Computed values

Q: What does hybrid DFT (HSE06) give for Al6NiTi (C2/m) (C2/m configuration, 83% heteroatomic pairs) (remark: doubtful: it includes the strain energy of another functional's geometry)?
A: The total energy minus that of the C2/m configuration in which 50% of pairs are unlike is 3.841 meV atom⁻¹.

Task: estimate the PET-OMat-S (machine-learned potential) result for C3Mo4Ta2 (C2/m) (C2/m configuration, 39% heteroatomic pairs).
Answer: total energy minus that of the C2/m configuration in which 50% of pairs are unlike -0.699 meV atom⁻¹